Calculated properties

| formula | symmetry | case | theory | remark | result |
|---|---|---|---|---|---|
| hexagonal gallium mononitride | - | Ru-for-Ga substitution (Ru(Ga)), charge 0, spin 1/2, about Cs symmetry, nucleus: Ru with 4 N at 2.00 to 2.04 Å, part of the defect and with the most spin | PBEsol on HSE06 geometries | transition-metal guests' couplings missed their lab check; the orbital term is left out, and may be large | isotropic ¹⁰¹Ru hyperfine coupling a 29.8 MHz; axial ¹⁰¹Ru hyperfine coupling b (A∥ = a + 2b) 29.9 MHz |
| a-InGaZnO4 with 6.9 surface OH sites per nm² | - | band of the Ga-F stretch of F bonded to Ga and W (mixed with the Zn-O stretch of OH bonded to two Zn; one mode per cell) at the reacting site after the step O-H* + WF6 → O-WF5* + HF, 1.2 nm² cell | r2SCAN+rVV10 | not checked against measurements; one small patch, and a learned potential made the glass; the product may have lower forms; less sure, as it couples to atoms that were held | infrared intensity (per cell, field normal to the surface) 5.4 km/mol |
| Si2Cl6 on a free-standing WSe2 monolayer | - | coverage 0.66 per nm², intact | RPBE-D3//r2SCAN+rVV10 | not checked against measurements | adsorption energy (negative if bound) -0.57 eV |
| α-cristobalite SiO2(101) with 4.9 single silanols per nm² | - | gain peak (mostly the O-H stretch of hydrogen-bonded OH bonded to Si) in the infrared difference spectrum (after less before, reacting groups only, field normal to the surface, 20 cm-1 line width) of the step O-HfCl2(OH)* + H2O → O-HfCl(OH)2* + HCl (earlier: HfCl4 binds at O-H and loses Cl as HCl, then H2O replaces the grafted group's Cl with OH, releasing HCl), 1.6 nm² cell | r2SCAN+rVV10 | not checked against measurements; the product may have lower forms | infrared intensity gained (per cell, as that of one line of the same height) 280 km/mol |
| a free-standing (-111) film of 6 cation layers cut from monoclinic (P21/c) ZrO2 | - | bare, doped with 1 Sr for Zr and 1 O vacancy per 44 Å² cell, dopants in the second cation layer | one-shot HSE06 on r2SCAN+rVV10 orbitals and geometries | not checked against measurements; includes a move of the O vacancy to the surface; the k-mesh can miss a band edge | electron affinity (face near the dopants) 2.00 eV |
| bare In0.5Ga0.5As(110) | - | Si atom (in Cl5Si2; bonded to 2 Cl and Si, and to As of the surface) of reacted Si2Cl6 (split into Cl5Si2 (on As) and Cl (on Ga)), coverage 0.69 per nm² | HSE06 ΔSCF on r2SCAN+rVV10 geometries | its lab check passed, but had no case like this; the alloy is an ordered stand-in; other products may be lower | core-level Si 2p3/2 binding energy (from the vacuum level of the adsorbate-free surface, calibrated to one measured line) 106.99 eV |
| GaN:In (16.7 cat%), layered hexagonal structure with the layers fixed flat | - | clamped to the wurtzite phase's (0001) plane at 0% biaxial strain, one quasi-random Ga40In8N48 cell | HSE06 on r2SCAN+rVV10 geometries | not checked against measurements | energy relative to the wurtzite film 551.4 meV per formula unit |
| clean IrO2(110) | - | etch step *Ir + *OH + HF(g) → *Ir-F + H2O(g) (HF turning OH into H2O; once the site has reacted with 1 HF), 1.20 nm² cell | RPBE//r2SCAN+rVV10 | not checked against measurements; other bonds change too | reaction energy (from the separated reactants to the adsorbed products, before desorption) -0.52 eV |
| interstitial O in amorphous In-Ga-Zn oxide (In:Ga:Zn = 1:2:1) | - | at a site where it rests at charge 0 as a peroxide ion, with O bonded to Ga at 1.93 Å, Zn at 1.99 Å, and O bonded to Ga at 1.84 Å | HISS | a learned potential made the glass; not checked against measurements, and a related check on crystals missed; a single hole may be bound too weakly; one site in one model | effective correlation energy U -0.85 eV |
| F diffusion along the Σ9 (114)[1-10] symmetric tilt grain boundary in fcc Rh | - | - | r²SCAN | this method missed its lab check | energy of the substitutional F above the most stable state of F there 0.00 eV; energy of the pair of substitutional F and a vacancy on Rh sites above the most stable state of F there 0.27 eV; energy of the interstitial F above the most stable state of F there 0.36 eV |
| InF3(01-12) surface | - | ligand transfer F* + B(CH3)3 → CH3* + BF(CH3)2, which hands CH3 to a top In atom (originally bonded to 6 F), 1.17 nm² cell | rev-vdW-DF2//r2SCAN+rVV10 | not checked against measurements | energy of the most strongly bound state found (relative to the separated reactants) -1.13 eV; reaction energy (from the most strongly bound state found to the separated products) 0.91 eV |
| clean Ge(100)-p(2×2) with buckled dimers | - | C atom (bonded to H, 2 C and Zr; one of 5 alike) of intact adsorbed ZrCp(NMe2)3, coverage 0.78 per nm² | PBEsol ΔSCF on r2SCAN+rVV10 geometries | not checked against measurements; less sure, as electrons probably drifted into a level that the hole pulls down | core-level C 1s binding-energy shift (relative to C bonded to H, 2 C and Zr in gaseous ZrCp(NMe2)3) 0.90 eV |
| ordered inverse spinel dizinc stannate | P4_122 | Ag in an interstitial position (Ag(i)) | HSE | a lower state may be missing; less sure for a partly filled d or f shell; a charge may not be stable; the host's gap may be too narrow; this method missed its lab check | transition level above valence band (+2/+1) 0.87 eV; transition level below conduction band (+2/+1) 2.44 eV |
| cubic diamond (carbon) | - | Ag substitutional (Ag(C)), net spin 1 μB at charge +2 and 2 μB at charge +1 | r²SCAN | the spin is unsure; such values missed their lab check | relaxation energy (charge +2, from the geometry of charge +1) 0.13 eV; Huang Rhys factor (charge +2, from the geometry of charge +1) 4.1; effective phonon energy (charge +2, along the +2/+1 configuration coordinate) 31 meV; relaxation energy (charge +1, from the geometry of charge +2) 0.15 eV; Huang Rhys factor (charge +1, from the geometry of charge +2) 4.2; effective phonon energy (charge +1, along the +2/+1 configuration coordinate) 34 meV |
| amorphous oxide with a metal composition of In:Ga:Zn = 5:1:6 | - | Zn atom (with a share of the trapped electrons; neighbours O at 2.05, 2.13 and 2.17 Å; nearest metal Zn at 2.60 Å; 1.56 Å from the defect) at an O vacancy (charge 0; the missing O was bonded to 4 Zn; nearest metals Zn at 1.5 Å, Zn at 1.6 Å, Zn at 1.7 Å, Zn at 2.9 Å and Zn at 3.2 Å) | HSE06 ΔSCF on r2SCAN geometries | not checked against measurements; a learned potential made the glass | core-level Zn 2p binding-energy shift (relative to its element's mean in the defect-free film) 0.23 eV |
| bare Mo(110) | - | C atom (bonded to 3 H and N; one of 4 alike) of intact adsorbed W(NtBu)2(NMe2)2, coverage 0.65 per nm² | r2SCAN ΔSCF on r2SCAN+rVV10 geometries | not checked against measurements; partly dissociated, with a bond stretched by over 18%; at best metastable, as a reacted form is lower | core-level C 1s binding-energy shift (relative to C bonded to 3 H and N in gaseous W(NtBu)2(NMe2)2, after adding the adsorbate-free surface's work function) -0.95 eV; initial-state part of the C 1s shift (relative to C bonded to 3 H and N in gaseous W(NtBu)2(NMe2)2, after adding the adsorbate-free surface's work function) 1.35 eV; final-state (screening) part of the C 1s shift (relative to C bonded to 3 H and N in gaseous W(NtBu)2(NMe2)2, after adding the adsorbate-free surface's work function) -2.30 eV |
| molybdenum monocarbide | P-6m2 | In diffusion by exchange with a vacancy, on C's site, paired with a vacancy of C, rich limits set by the pure elements or spontaneous vacancies, ignoring other compounds | r²SCAN | this method missed its lab check; an upper bound; diffusion in real samples may be far faster | activation energy of diffusion with equilibrium vacancies (Mo-rich) 3.81 eV; activation energy of diffusion with equilibrium vacancies (C-rich) 4.24 eV |
| aminated monoclinic HfO2(001), with 3.8 bridging NH2 and 3.8 bridging OH per nm² | - | reaction N-H* + ZnEt2 → N-ZnEt* + C2H6 (first ligand exchange), 1.06 nm² cell | RPBE//r2SCAN+rVV10 | r2SCAN+rVV10 missed its lab check on barriers | activation barrier (from the adsorbed state) 1.27 eV; transition-state energy (relative to the separated reactants) 1.86 eV; reverse barrier (from the adsorbed products) 1.90 eV; overall barrier (largest rise from any state to a later one, desorption included) 1.86 eV |
| a Ge dangling bond (backed by three Ge) near the interface of GeO2 on Ge(001) | - | 1.5 Å into the Ge from interface 2, total charge 0, reaction: Ge-H + H2O → Ge-OH + H2 | r2SCAN+rVV10 | one path at one site in one model; not checked against measurements | energy of the initial state relative to the neutral passivated site alone and H2O in the gas -0.41 eV; energy of the transition state relative to the neutral passivated site alone and H2O in the gas 1.43 eV |
| clean Pt(111) | - | Si atom (in SiH; bonded to H, and to 3 Pt of the surface) of reacted SiH4 (split into SiH (on Pt) and 3 × H (on Pt)), coverage 0.94 per nm² | RPBE ΔSCF on r2SCAN+rVV10 geometries | its lab check passed, but had no case like this; other products may be lower | core-level Si 2p3/2 binding energy (from the Fermi level, calibrated to one measured line) 99.70 eV |
| α-quartz germanium(IV) oxide | - | K in an interstitial position (K(i)) | HSE | - | distance from the K atom to its nearest neighbour, O (charge +1) 2.39 Å |
| first transition state in the aqueous oxidation of the Si-H bond of SiH(SiH3)2-H (a cluster model of silicon) by HO2⁻ | - | 4 further explicit waters, etchant at 1 mol/L, multistep oxidation; at this point: Si-O forms | B3LYP-D4/C-PCM | - | Si-H distance (bond to the leaving group) 1.486 Å; magnitude of the imaginary frequency 73 cm-1; Si-O distance (forming bond) 2.261 Å; angle between the forming bond and the bond to the leaving group 81 degrees |
| rhombohedral lanthanum aluminium oxide | - | Cu-for-Al substitution (Cu(Al)), charge +2, atom: O with 1 Cu at 1.90 Å, 1 Al at 1.99 Å and 4 La at 2.48 to 2.97 Å, 1.9 Å from the defect | r²SCAN | the ground state's spin is unsure | Bader charge of O (ground state) -1.25 e |
| antimony-doped Si3Ge (P-4m2) containing 1.9×10²⁰ cm⁻³ of substitutional Sb_Si (0.521% of that sublattice) | - | ordered alloy, periodic array of neutral dopants, site beside 2 Si and 2 Ge, at the undoped r2SCAN lattice, site symmetry mm2, no spin-orbit coupling | LAK on r2SCAN geometries | the same calculation in HSE06 missed its lab check; another form is close in energy, and other methods may prefer it | optical effective mass (undoped host with as many electrons in rigid bands) 0.443 m_e; unscreened plasma energy (undoped host with as many electrons in rigid bands) 0.766 eV |